DFT results

Formula	Space group	System	Functional	Remark	Result
PbTiO$_{3}$	Amm2, #38	-	CHGNet 0.3.0 (machine-learned potential)	-	lowest optical phonon at the zone centre (negative if imaginary) 40.61 cm⁻¹
In$_{2}$AgCu	P$\bar{6}$m2, #187	-	PET-OMat-S (machine-learned potential)	-	lowest optical phonon at the zone centre (negative if imaginary) 44.79 cm⁻¹
PbO	-	2D sheet, uniaxially strained by +2% along a shortest lattice vector, transverse dimensions unchanged	SevenNet-0+D3(BJ) (machine-learned potential)	-	lowest optical phonon at the zone centre (negative if imaginary) -68.61 cm⁻¹
LiPdSn$_{2}$	Fm$\bar{3}$m, #225	-	DFT (LDA)	-	lowest optical phonon at the zone centre (negative if imaginary) 79.73 cm⁻¹
Al$_{2}$InGaO$_{6}$	P$\bar{3}$m1, #164	-	MACE-MPA-0 (machine-learned potential)	-	lowest optical phonon at the zone centre (negative if imaginary) 93.75 cm⁻¹
sulvanite-type Cu$_{3}$TaSe$_{4}$	P$\bar{4}$3m, #215	ε_[111] = +1.6%, uniaxial	DFT-r2SCAN	-	lowest optical phonon at the zone centre (negative if imaginary) 74.74 cm⁻¹; mean electronic relative permittivity 6.526; long-wavelength refractive index (mean over directions) 2.555; birefringence (extraordinary less ordinary index) 0.017
KLaZr$_{2}$O$_{6}$	P4/mmm, #123	-	MACE-MPA-0 (machine-learned potential)	-	lowest optical phonon at the zone centre (negative if imaginary) -95.97 cm⁻¹
K$_{2}$CuAs	Cmcm, #63	-	DFT-PBE	-	lowest optical phonon at the zone centre (negative if imaginary) 62.25 cm⁻¹
Bi$_{2}$TeSe	P3m1, #156	-	PET-OMat-S+D3(BJ) (machine-learned potential)	-	lowest optical phonon at the zone centre (negative if imaginary) 19.08 cm⁻¹
BaCaTi$_{2}$O$_{6}$	R3m, #160	-	DFT-PBE	-	lowest optical phonon at the zone centre (negative if imaginary) -116.5 cm⁻¹
Sr$_{2}$ZrHfO$_{6}$	P4mm, #99	-	MACE-MPA-0 (machine-learned potential)	-	lowest optical phonon at the zone centre (negative if imaginary) 40.43 cm⁻¹
Mg$_{4}$TiN$_{4}$	P$\bar{4}$3m, #215	at the lattice parameters of Mg$_{4}$ZrN$_{4}$	DFT-PBE	doubtful	lowest optical phonon at the zone centre (negative if imaginary) -103.7 cm⁻¹
cubic perovskite BiAlO3	Pm-3m	at 6 GPa	DFT-PBEsol	-	lowest optical phonon at the zone centre (negative if imaginary) -152.4 cm⁻¹; mean electronic relative permittivity 8.046; long-wavelength refractive index (mean over directions) 2.837; birefringence (extraordinary less ordinary index) 0.000
WC-type NbN	-	under biaxial strain of +1% in the (0001) plane	DFT-r2SCAN	-	lowest optical phonon at the zone centre (negative if imaginary) 506.2 cm⁻¹
Li2TaPO6	P4/m	at 2 GPa	MACE-MPA-0+D3(BJ) (machine-learned potential)	-	lowest optical phonon at the zone centre (negative if imaginary) -500.1 cm⁻¹
EuSrSeTe	R3m, #160	-	MACE-MPA-0 (machine-learned potential)	-	lowest optical phonon at the zone centre (negative if imaginary) 81.27 cm⁻¹